Crystal & System & Method & Al–H bond length in the adsorbate [Å] \\
\hline
AlH(acetylacetonato) adsorbate on Al/Ru-terminated RuAl(110) & acac: acetylacetonate & rev-vdW-DF2 & 1.90 \\